amorphous HfO$_{2}$ with 6.7 OH/nm², reaction O-H* + MoCl5 → O-MoCl4* + HCl at a full inhibitor layer of acetylacetone (enol) (bound by Hacac + OH* → C5H7O2* + H2O; 3.3 per nm²), 10 Pa gas pressure, 1.19 nm² cell by transition-state theory on rev-vdW-DF2//r2SCAN+rVV10 (remark: not checked against measurements; an electron may have moved between the precursor and the surface; from a constrained structure, not a true saddle; one patch of a glass that a learned potential made; the adsorbed precursor is ionized, so this holds only at about one per cell; with estimated vibrations) → activation energy for reaction out of the adsorbed state from the Arrhenius equation at 400 °C 1.01 eV, lg(k/s⁻¹) for the reaction starting from the adsorbed state, 400 °C 3.0
pristine (100) surface of TiN, reaction C4H11O3Si* + H2 → Si(nBu)(OH)3 + H* at a full inhibitor layer of butyltrihydroxysilane (bound by Si(nBu)(OH)3 → SiC4H11O3* + ½ H2; 5.6 per nm²), 10 Pa gas pressure, 1.78 nm² cell by transition-state theory on optB88-vdW//r2SCAN+rVV10 (remark: r2SCAN+rVV10 missed its lab check on layers' densities and losses; a higher saddle may lie on the way) → activation energy for reaction out of the adsorbed state from the Arrhenius equation at 250 °C 2.97 eV, lg(k/s⁻¹) for the reaction starting from the adsorbed state, 250 °C -18.8, log10 of the back-reaction rate constant in s⁻¹ at 250 °C 10.1, log10 of the probability of reaction per gas-surface collision at 250 °C -30.6